Computed values

Compound & Symmetry & Case & Method & 50% thermal conductivity accumulation frequency [cm⁻¹] & 90% thermal conductivity accumulation frequency [cm⁻¹] \\
\hline
orthorhombic Ta3NaO8 & No. 72 & 300 K & DFT-r2SCAN & 81 & 474 \\
rhombohedral PtBa4O6 & No. 167 & 300 K & DFT-r2SCAN & 46 & 151 \\
ZrTeO5 & C2/c & at 600 K & DFT-r2SCAN & 95 & 246 \\
Sr5Te4Se & I4/mmm & at 600 K & r2SCAN+rVV10 & 52 & 93 \\
cubic ZrOS & - & 600 K & DFT-r2SCAN & 80 & 204 \\
Be2C & Fm-3m & at 600 K & DFT-r2SCAN & 413 & 648 \\
monoclinic GeTa2O6 & No. 9 & 300 K & DFT-r2SCAN & 49 & 150 \\
MgSiO3 & Pbcn & at 600 K & DFT-r2SCAN & 116 & 479 \\